First-principles data

Q: What does r2SCAN meta-GGA give for LaMg4Ir [Pmma]?
A: The rigidity modulus is 26 GPa and the E is 66 GPa.

Task: estimate the HSE06 hybrid DFT result for a neutral O vacancy in NdGaO3 [Pnma] (remark: 4f moments left out).
Answer: ΔM_tot per vacancy 0.00 μB

Task: estimate the r2SCAN+U result for Ca3Mg2Fe(CO3)6 [P-1].
Answer: magnetization M 0.00 μB per atom

Q: What does r2SCAN+rVV10 give for the (332) Zr2Pd surface [I4/mcm]?
A: The surface energy γ is 2.01 J/m^2.

Task: estimate the RPBE result for the (10-10) LuFe4B surface [P6/mmm].
Answer: RPBE-calculated hydrogen adsorption energy ΔE_H* -0.781 eV

Task: estimate the r2SCAN meta-GGA result for the (100) BaAg2SiS4 surface [I222] (remark: perhaps lowered by a distortion).
Answer: surface energy γ 0.40 J/m^2

Q: What does r2SCAN+rVV10 give for the (10-11) surface of SrIn3 [P63/mmc]?
A: The workfunction is 3.72 eV.

Task: estimate the the study of adsorption in HSE06 (starting from r2SCAN's structures) result for the (010) surface of monoclinic Cu2GeS3 [Cc] (remark: at this coverage).
Answer: HSE06 ΔE_ads(H) 0.26 eV

Task: estimate the r2SCAN meta-GGA result for the (100) HfTi2C surface [Cmmm].
Answer: surface energy γ 1.98 J/m^2

Q: What does r2SCAN meta-GGA give for the (11-20) wurtsalt ZnZrN2 surface?
A: The surface energy γ is 1.60 J/m^2.

Task: estimate the the study of doping limits (r2SCAN+rVV10, against HSE06's band edges) result for sphalerite-type cadmium selenide.
Answer: n-type doping limit below the conduction band minimum -0.88 eV, p-type doping limit above the VBM -0.19 eV and lower of the n-type and p-type doping limits -0.88 eV

Task: estimate the HSE06 hybrid DFT result for NaSn(HPO4)F [Pnma].
Answer: computed band-gap energy 4.53 eV

Q: What does r2SCAN+rVV10 give for the (015) Sc6Pt5 surface [Immm]?
A: The workfunction is 3.30 eV.

Task: estimate the r2SCAN meta-GGA result for CuAlGeSe4 [I-4].
Answer: rigidity modulus 28 GPa and E 70 GPa

Task: estimate the HSE06 hybrid DFT result for Ba2HfTiO6 [P4mm].
Answer: magnetization M 0.00 μB per atom

Q: What does r2SCANh give for ScAsTe [Pnma]?
A: The computed band-gap energy is 0.56 eV.

Q: What does r2SCAN meta-GGA give for HfCu2 [I4/mmm]?
A: The rigidity modulus is 45 GPa and the E is 123 GPa.

Task: estimate the r2SCAN meta-GGA result for ErMgAu [P-62m].
Answer: volume per atom 22.0 Å3/atom

Q: What does r2SCAN meta-GGA give for the (13-3) Mg2ZnS3 surface [Cc]?
A: The surface energy γ is 0.63 J/m^2.

Q: What does r2SCAN+rVV10 give for La3GeCl3 [I4132]?
A: The crystal density is 4.68 g/cm3, the E_compound − E_competing phases is -14 meV per atom, the E_coh is 4.99 eV atom⁻¹ and the density of states at the Fermi level is 0.38 per eV per atom.

Task: estimate the r2SCAN meta-GGA result for a neutral vacant S site (Va(S)) in Ag2BeSiS4 [Pc].
Answer: ΔM_tot per vacancy 0.00 μB

Q: What does HSE06 hybrid DFT give for BiScTe3 [R3m]?
A: The computed minimum direct energy gap is 1.47 eV and the computed Eg^SOC is 0.06 eV.

Task: estimate the r2SCAN meta-GGA result for Ag16Hg7Ge8NbO32 [P1].
Answer: formation energy per atom -0.88 eV atom⁻¹

Q: What does r2SCAN meta-GGA give for the (100) surface of Sc2CuGe [P21/m]?
A: The workfunction is 3.06 eV.